Calculated properties

[r2SCAN ΔSCF] a-Ga-Zn-O (cation ratio Ga:Zn = 1:1), Ga atom (with a share of the trapped electrons; neighbours O at 1.92, 1.92 and 2.07 Å; nearest metal Zn at 2.36 Å; 3.43 Å from the defect) at interstitial H (charge -1; as a hydroxyl; nearest metals Ga at 2.4 Å, Zn at 2.5 Å, Zn at 2.5 Å, Ga at 2.8 Å and Ga at 3.0 Å) (remark: not checked against measurements; a learned potential made the glass; metals trap two of the electrons; without the cell's charged background, about 0.2 eV higher per unit of positive charge): core-level Ga 2p binding-energy shift (relative to its element's mean in the defect-free film) = -0.64 eV
[HSE06 ΔSCF on r2SCAN geometries] amorphous mixed oxide of indium, gallium and zinc in the atomic proportions 3:2:1, Ga atom (neighbours O at 1.81, 1.82, 1.82 and 2.01 Å; nearest metal In at 2.85 Å; 2.9 Å from the defect) at an O vacancy (charge +2; the missing O was bonded to 1 In, 2 Ga and 1 Zn; nearest metals Zn at 2.4 Å, Ga at 2.5 Å, In at 2.8 Å, Ga at 2.9 Å and Ga at 3.5 Å) (remark: not checked against measurements; a learned potential made the glass; without the cell's charged background, about 0.2 eV higher per unit of positive charge): core-level Ga 2p binding-energy shift (relative to its element's mean in the defect-free film) = 0.57 eV
[LAK ΔSCF on r2SCAN geometries] a-Ga-Zn-O (cation ratio Ga:Zn = 2:1), Ga atom (neighbours O at 1.88, 1.92, 1.92 and 1.96 Å; H at 1.69 Å; nearest metal Zn at 2.80 Å; 1.69 Å from the defect) at interstitial H (charge -1; as H on metal; nearest metals Ga at 1.7 Å, Ga at 1.8 Å, Zn at 2.7 Å, Zn at 3.0 Å and Ga at 3.1 Å) (remark: not checked against measurements; a learned potential made the glass; usually not the lowest form at this charge; without the cell's charged background, about 0.2 eV higher per unit of positive charge): core-level Ga 2p binding-energy shift (relative to its element's mean in the defect-free film) = -0.52 eV
[HSE06 ΔSCF on r2SCAN geometries] CuAu-I ordered InGaAs2 in P-4m2, Cd on Ga's site, In and Ga in alternate (001) planes (the real alloy is mostly random), charge -1, atom: Ga with 4 As at 2.42 to 2.49 Å, 4.2 Å from the defect (remark: such values missed their lab check, which had only other elements; one k-point can split like atoms by about 0.3 eV): core-level Ga 2p binding-energy shift (relative to the perfect crystal) = -0.28 eV
[HSE06 ΔSCF] GaN/SiO2 heterostructure formed on the polar surfaces of GaN, Ga atom (bonded to 3 N at 2.01 to 2.04 Å and 1 Si at 2.48 Å; 1.8 Å from the defect's centre; 0.5 Å into the GaN from the interface at the Ga face (0001) of GaN) at an O vacancy (charge 0; 0.7 Å into the amorphous SiO2 from the interface at the Ga face (0001) of GaN) in a stack (remark: atoms' shifts narrowly missed their lab check; one small model of the interface): core-level Ga 2p binding-energy shift (relative to the same atom without the defect) = -0.88 eV
[PBEsol ΔSCF on r2SCAN geometries] β-gallium sesquioxide, Te-for-O substitution (TeO), charge +2, on the O site with 3 Ga at 1.84 to 1.94 Å, atom: Ga with 5 O at 1.91 to 2.15 Å and 1 Te at 2.53 Å, 2.5 Å from the defect (remark: such values missed their lab check, which had only other elements): core-level Ga 2p binding-energy shift (relative to the same site in the perfect crystal) = 0.51 eV, core-level Ga 2p binding-energy shift (relative to the mean over Ga's sites in the perfect crystal) = 0.45 eV
[HSE06 ΔSCF on r2SCAN geometries] amorphous mixed oxide of indium, gallium and zinc in the atomic proportions 5:1:3, Ga atom (neighbours O at 1.82, 1.85, 1.85 and 2.00 Å; nearest metal Zn at 2.83 Å; 1.77 Å from the defect) at an O vacancy (charge +2; the missing O was bonded to 1 In, 1 Ga and 1 Zn; nearest metals Ga at 1.8 Å, Zn at 2.1 Å, In at 2.4 Å, Zn at 3.3 Å and In at 3.4 Å) (remark: not checked against measurements; a learned potential made the glass; without the cell's charged background, about 0.2 eV higher per unit of positive charge): core-level Ga 2p binding-energy shift (relative to its element's mean in the defect-free film) = 0.39 eV
[HSE06 ΔSCF on r2SCAN geometries] a-In-Ga-O (cation ratio In:Ga = 1:2), Ga atom (with a share of the trapped electrons; neighbours O at 1.84, 1.90 and 1.93 Å; nearest metal Ga at 2.62 Å; 1.62 Å from the defect) at an O vacancy with one H 2.3 Å away (charge -1; as H on metal; the missing O was bonded to 1 In and 3 Ga; the metals nearest to the vacant site are Ga at 1.6 Å, Ga at 1.7 Å, Ga at 2.3 Å, In at 2.7 Å and Ga at 3.3 Å) (remark: not checked against measurements; a learned potential made the glass; metals trap two of the electrons, and in HSE06 such forms are almost never as stable as charge +1; without the cell's charged background, about 0.2 eV higher per unit of positive charge): core-level Ga 2p binding-energy shift (relative to its element's mean in the defect-free film) = -0.62 eV
[PBEsol ΔSCF on r2SCAN geometries] gallium mononitride, P–Li complex (P_N–Li_i), charge +1, atom: Ga with 3 N at 1.88 to 1.99 Å, 1 P at 2.22 Å and 1 Li at 2.34 Å, 2.2 Å from the defect (remark: such values missed their lab check, which had only other elements): core-level Ga 2p binding-energy shift (relative to the perfect crystal) = 0.51 eV
[r2SCAN ΔSCF on HSE06 geometries] Al0.25Ga0.75N grown pseudomorphically on GaN(0001), Ga atom (bonded to 3 N at 1.88 Å and 1 H at 1.93 Å; bonded to the added H; 1.7 Å into the GaN from the interface at the Ga face (0001) of GaN) at interstitial H (charge +1; 0.2 Å into the Al0.25Ga0.75N from the interface at the Ga face (0001) of GaN) in a stack (remark: atoms' shifts narrowly missed their lab check; one small model of the interface; the alloy is an ordered stand-in): core-level Ga 2p binding-energy shift (relative to the mean line inside the GaN without the defect) = 1.15 eV
[LAK ΔSCF on r2SCAN geometries] amorphous mixed oxide of indium, gallium and zinc in the atomic proportions 2:1:2, metal atom (of those within 4 Å) whose 1s level changes most at an O vacancy (charge +2) (remark: not checked against measurements; a learned potential made the glass; without the cell's charged background, about 0.2 eV higher per unit of positive charge; some sites include a lasting rearrangement of the glass): core-level Ga 2p binding-energy shift (relative to its element's mean in the defect-free film, mean over 4 sites where that is Ga) = 0.48 eV, core-level Ga 2p binding-energy shift (relative to its element's mean in the defect-free film, lowest of 4 sites where that is Ga) = 0.26 eV, core-level Ga 2p binding-energy shift (relative to its element's mean in the defect-free film, highest of 4 sites where that is Ga) = 0.69 eV, core-level In 3d binding-energy shift (relative to its element's mean in the defect-free film, mean over 15 sites where that is In) = 0.56 eV, core-level In 3d binding-energy shift (relative to its element's mean in the defect-free film, lowest of 15 sites where that is In) = 0.13 eV, core-level In 3d binding-energy shift (relative to its element's mean in the defect-free film, highest of 15 sites where that is In) = 1.03 eV
[HSE06 ΔSCF on r2SCAN geometries] amorphous In-Ga-Zn oxide (In:Ga:Zn = 4:1:1), Ga atom (neighbours O at 1.83, 1.84 and 1.91 Å; H at 1.57 Å; nearest metal Ga at 2.98 Å; 1.57 Å from the defect) at an O vacancy with one H 3.5 Å away (charge -1; as H on metal; the missing O was bonded to 2 In and 1 Ga; the metals nearest to the vacant site are In at 1.7 Å, In at 1.8 Å, In at 2.1 Å, In at 3.0 Å and In at 3.6 Å) (remark: not checked against measurements; a learned potential made the glass; it may ionize in a larger cell; metals trap two of the electrons, and in HSE06 such forms are almost never as stable as charge +1; without the cell's charged background, about 0.2 eV higher per unit of positive charge): core-level Ga 2p binding-energy shift (relative to its element's mean in the defect-free film) = -0.27 eV